Simulation summary

baddeleyite-type HfO2, (V_O–Sn_Hf) defect complex, O site, CN = 3 (Hf), d_avg = 2.08 Å, M = 0 μB (q = 0), 1 μB (q = -1) | HISS (remark: this method missed its lab check) | (1-/0) thermodynamic transition level above the valence band edge: 5.36 eV | (1-/0) thermodynamic transition level below the conduction band edge: 1.22 eV
β-Si3N4 (space group P63/m), As on N's site, on the N site with 3 Si neighbours at a mean 1.73 Å, net spin 1 μB at charge +1 and 0 μB at charge 0, in a metastable form at charge 0 | DD-r²SCAN (remark: one charge is never the lowest (negative U)) | (0/1+) thermodynamic transition level above the valence band edge: 2.92 eV | (0/1+) thermodynamic transition level below the conduction band edge: 4.03 eV
3C-SiC, Cl_C defect | DD-RSH-CAM + a hydrogenic model with r²SCAN's band mass | (0/1+) thermodynamic transition level above the valence band edge: 2.40 eV | (0/1+) thermodynamic transition level below the conduction band edge: 0.04 eV
Si, Sc_i defect, most stable geometry for each charge state | HSE (remark: the spin is unsure) | (1+/2+) thermodynamic transition level above the valence band edge: 0.55 eV | pressure coefficient of the (+2/+1) charge transition level with respect to the valence band edge: -15 meV/GPa | pressure dependence of the (+2/+1) level depth below EC, d(EC − ET)/dP: -3 meV/GPa; vs measured: Si (Fd-3m): defect level below the conduction band = 0.5 eV (for Sc, double donor, interstitial)
GaN, (V_N–V_Ga) defect complex, most stable geometry for each charge state | r²SCAN (remark: not checked against measurements) | (1-/0) thermodynamic transition level above the valence band edge: 0.65 eV | pressure coefficient of the (0/-1) charge transition level with respect to the valence band edge: -63 meV/GPa | pressure dependence of the (0/-1) level depth below EC, d(EC − ET)/dP: 99 meV/GPa